Calculated properties

| formula | space group | functional | bulk modulus [GPa] |
|---|---|---|---|
| Ga₂PbTe₄ | C2/m, No. 12 | DFT-PBEsol | 22 |
| Cr₆AlGe | Pm-3, No. 200 | MACE-MPA-0 (machine-learned potential) | 201 |
| Ti₂TaAu | Ama2, No. 40 | DFT-PBEsol | 178 |
| Li2GeSeTe | P21/m | DFT-PBEsol | 25 |
| MgScPtCu | F-43m | PET-OMAD-S (machine-learned potential) | 109 |
| TaNb₅Cd₃Ag | Amm2, No. 38 | PET-MAD-S 1.6 (machine-learned potential) | 122 |
| CaAgMgSi₂ | I-4m2, No. 119 | MACE-MPA-0 (machine-learned potential) | 64 |
| LaCuAl₅ | P4/mmm, No. 123 | PET-OMAD-S (machine-learned potential) | 75 |
| Lu₂SSe₂ | Immm, No. 71 | DFT-PBEsol | 50 |
| ordered Sn₀.₂Si₀.₇Ge₀.₁ | Cm, No. 8 | PET-OMAD-S (machine-learned potential) | 72 |
| La₂OS₂ | Ibam, No. 72 | DFT-PBEsol | 83 |
| ZrAuCuZn | F-43m, No. 216 | hybrid DFT (HSE06) | 134 |